Simulation summary

## platinum digermanide (PtGe₂) in Pnnm, (0 1 0) surface plane, 9.4 Å thick film
PBE results
surface energy: 1.06 J/m2

## C₄Si(101̄1) surface in R3̄m, 4.8 Å thick film
LDA results
remark: doubtful: it includes the strain energy of another functional's geometry
surface energy: 2.43 J/m2

## RuNiSi₄(1 0 1) surface in P4/mmm, 12.7 Å thick film
PBEsol results
remark: doubtful: the cells may differ in a second way, such as a distortion that only some of them made, so their differences needn't come from the stated change
surface energy: 1.17 J/m2

## HfTaCN(112̄0) surface in R3m, 4.7 Å thick film
rev-vdW-DF2 results
remark: doubtful: it includes the strain energy of another functional's geometry
surface energy: 3.48 J/m2

## rock-salt barium monotelluride(1 1 0) surface in Fm3̄m, 5.0 Å thick film
PBE+D3 results
surface energy: 0.54 J/m2

## In2GaPSb2 in Imm2, (010) surface, 20.0 Å film
SCAN results
remark: doubtful: it includes the strain energy of another functional's geometry
surface energy: 0.49 J/m2

## AgCuNiSn(1 1 0) surface in F4̄3m, 6.6 Å thick film
PET-MAD-S 1.6 (machine-learned potential) results
surface energy: 1.05 J/m2

## LiSbSe₂(0 1 0) surface in Cm, 8.6 Å thick film
SevenNet-0 (machine-learned potential) results
remark: doubtful
surface energy: 0.11 J/m2